First-principles data

Task: estimate the HSE06 hybrid DFT result for SrCO3 (space group No. 160).
Answer: a 5.126 Å, lattice parameter c 8.642 Å, theoretical density 3.740 g/cm³ and average distance from each atom to its closest neighbor 1.534 Å
In experiments on SrCO3 (Pnma), the density is 3.7 g/cm³ (288 to 298 K).

Q: What does r2SCAN meta-GGA give for HfGe2TiO8 (space group Imm2)?
A: The lowest q = 0 optical phonon frequency ν_opt (minus sign if imaginary) is 46.63 cm-1.